- NaLi5H4At2 (space group C222): HSE06 (remark: doubtful: it includes the strain energy of another functional's geometry) mixing energy relative to Na3H2At and Li3H2At in the I4/mmm structure 6.756 meV/atom